Simulation summary

HSE06 with spin-orbit coupling gives BiCsTe₂ (R-3m) a calculated electronic band gap of 0.8 eV. HSE06 predicts that Zn₃As₂Se₆ (I-43m) has a calculated electronic band gap of 2.7 eV.